Simulation summary

With HSE12, we obtain for Ba6FeCoC8 (#2) a density of states within about 0.4 eV of the Fermi energy of 0.244 states/eV per atom, a spin polarization near the Fermi level of -6.11 % and a maximum spin magnetic moment on a single atom of 2.317 Bohr magnetons.
Calculations on Y5S6 (#12) with r2SCAN yield a density of states within about 0.4 eV of the Fermi energy of 0.346 states/eV per atom.